According to HSE06, ordered Mg₀.₆Zn₀.₄Se (space group I4̄m2) has a lowest optical phonon at the zone centre (negative if imaginary) of 50.79 cm⁻¹.
According to PBEsol, RbZnScBr6 (space group P312) has a lowest optical phonon at the zone centre (negative if imaginary) of 40.64 cm⁻¹, a mean electronic relative permittivity of 3.423, a long-wavelength refractive index (mean over directions) of 1.850 and a birefringence (extraordinary less ordinary index) of -0.223.
According to PET-OMat-S (machine-learned potential), Hg₂Ge₂Sb₃As (space group C2) has a lowest optical phonon at the zone centre (negative if imaginary) of 19.88 cm⁻¹.
At the PET-MAD-S 1.6 (machine-learned potential) level, In₆N₃PAs₂ (space group P31m) (under 2 GPa pressure) shows a lowest optical phonon at the zone centre (negative if imaginary) of 63.61 cm⁻¹.
According to r2SCAN, In₇P₂As₃Sb₂ (space group R3m) has a lowest optical phonon at the zone centre (negative if imaginary) of 23.64 cm⁻¹, a mean lattice thermal conductivity at 300 K of 10.26 W/(m K), a lattice thermal conductivity across the c axis at 300 K of 11.30 W/(m K), a lattice thermal conductivity along the c axis at 300 K of 8.171 W/(m K) and a mean lattice thermal conductivity at 300 K with a single isotope of each element of 10.29 W/(m K).
At the PBEsol level, ordered In₀.₆Al₀.₄Sb (space group Imm2) shows a lowest optical phonon at the zone centre (negative if imaginary) of 37.03 cm⁻¹, a mean lattice thermal conductivity at 300 K of 10.01 W/(m K) and a mean lattice thermal conductivity at 300 K with a single isotope of each element of 10.05 W/(m K).
At the r2SCAN level, CuSi (space group Immm) (under 7.5 GPa pressure) shows a lowest optical phonon at the zone centre (negative if imaginary) of 102.6 cm⁻¹.
At the PET-OMat-S (machine-learned potential) level, Pd3NiSi2 (space group P-4m2) shows a lowest optical phonon at the zone centre (negative if imaginary) of 108.0 cm⁻¹.
According to HSE06, LiZrSe2 (space group P-3m1) (+0.75% uniaxial strain along [0001]) has a lowest optical phonon at the zone centre (negative if imaginary) of 144.8 cm⁻¹.
According to PBEsol, TiAu₂Ga (space group P6₃/mmc) has a lowest optical phonon at the zone centre (negative if imaginary) of 44.96 cm⁻¹.
At the SevenNet-l3i5 (machine-learned potential) level, BaGeF₄ (space group P4/mmm) shows a lowest optical phonon at the zone centre (negative if imaginary) of -242.8 cm⁻¹.
According to MACE-MPA-0 (machine-learned potential), TaZn₆Al (space group P4/mmm) has a lowest optical phonon at the zone centre (negative if imaginary) of 86.48 cm⁻¹.